DFT results

At the transition-state theory on optB88-vdW//r2SCAN+rVV10 (no better than guessing on published processes) level, the initial uptake of (cyclopentadienyl)tris(dimethylamido)hafnium after the inhibitor 3-hexyne (100 Pa; a layer with a one-molecule gap in each cell wherever it stays) on clean Ru(0001) compared with amorphous HfO2 with an OH density of 6.7 nm⁻² (precursor at 10 Pa) (remark: r2SCAN+rVV10 missed its lab check on sticking probabilities; first steps on ideal surfaces, not a film's selectivity; one patch of a glass that a learned potential made; this approach missed its lab check on selectivity; uptake on Ru(0001) is rough) shows a log10 of the uptake rate ratio of Ru(0001) to HfO2 at 150 °C of -13.0, a log10 of the uptake rate ratio of Ru(0001) to HfO2 at 250 °C of -12.6 and a log10 of the uptake rate ratio of Ru(0001) to HfO2 at 350 °C of -12.3.